We ran DFT (r2SCAN) on the midpoint of the slip by 1/2[1-11] on (110) in a random bcc W0.75Re0.25 alloy (without segregation) (remark: rough) and found that its expansion normal to the fault plane is 0.16 Å.
When the coherent twin boundary on (112) in Mo (Im-3m) (under 3% compressive strain along the plane's normal, counting the work against that constant stress) is calculated with DFT (r2SCAN) (remark: rough), the expansion normal to the fault plane is 0.07 Å.